DFT results

Q: What does DFT-r2SCAN give for tetragonal BaMg2AuZn (I4mm)?
A: The calculated band gap is 0.00 eV.

Q: What does DFT-HSE06 give for the (010) face of monoclinic ZnSnAsSb (Cc) (film 4.3 angstroms in thickness)?
A: The calculated band gap is 1.19 eV.

Task: estimate the DFT-PBEsol result for orthorhombic Ag2CdGeSeTe3 (Ama2).
Answer: calculated band gap 0.00 eV

Task: estimate the GW (G0W0 from r²SCAN) result for the (010) face of monoclinic SrCa5O6 (C2/m) (film 5.1 angstroms in thickness).
Answer: calculated band gap 3.07 eV